Calculated properties

[hybrid DFT (HSE06)] Bi1 Ga1 Ge1 Se4, atomically thin sheet: theoretical bandgap energy = 1.06 eV
[PW91] L12 MnPt3, (111) surface, 6.7-Å-thick slab: theoretical bandgap energy = 0.00 eV